compound, space group, case, theory, remark, result, lab value
Ra2ScBiO6, "Fm-3m, No. 225", -, DFT (LDA), -, calculated smallest direct gap 1.732 eV, -
CaCd2ZnO4, "Imma, No. 74", -, DFT (r2SCAN), -, calculated smallest direct gap 1.121 eV, -
greenockite (cadmium(II) sulfide), -, +1% [0001] uniaxial strain, hybrid DFT (HSE06), -, calculated smallest direct gap 2.180 eV, "unstrained CdS (greenockite, P63mc): band gap = 2.4 eV"
Sn2PtS4Se2, "C2/m, No. 12", +0.5% (100) biaxial strain, evGW@r²SCAN, -, calculated smallest direct gap 2.166 eV, -
CdB2PbO6, "R-3, No. 148", -, LDA+U, -, calculated smallest direct gap 1.871 eV, -
indium antimonate, "I41/amd, No. 141", -, DD-RSH-CAM, -, calculated smallest direct gap 3.572 eV, -
KIrS2, "P-3m1, No. 164", -, hybrid DFT (HSE06), -, calculated smallest direct gap 2.517 eV, -
BeCdZn2S4, "R3m, No. 160", -, DSH+SOC, -, calculated smallest direct gap 3.378 eV, -
BeHg3S4, I-42m, "+1% biaxial strain in the (001) plane, other dimensions held", hybrid DFT (HSE06), -, "calculated smallest direct gap 1.343 eV; mean in-plane stress, positive in tension 1.408 GPa", -
half-Heusler TiCoAs, F-43m, -, WC, -, calculated smallest direct gap 2.033 eV, -
RbCa2BO3Br2, R32, -, PBEsol0, -, calculated smallest direct gap 6.079 eV, -
AgLiSn2Br6, "R3, No. 146", lattice fixed to that of NaLiSn2Br6, hybrid DFT (HSE06), -, calculated smallest direct gap 3.799 eV, -
In2GaN3, "P3m1, No. 156", -, DFT (LDA), doubtful: the gap is so narrow that the bands may be crossed or inverted, calculated smallest direct gap 0.057 eV, -
LiTl2GaF6, "P-3m1, No. 164", -, hybrid DFT (HSE06), -, calculated smallest direct gap 6.065 eV, -
Al3NAs2, I-4m2, at 8 GPa, hybrid DFT (HSE06), -, calculated smallest direct gap 1.207 eV, -
FrCdCl3, "Pm-3m, No. 221", strained +2.25% in shear between [110] and [001], hybrid DFT (HSE06), -, calculated smallest direct gap 3.516 eV, -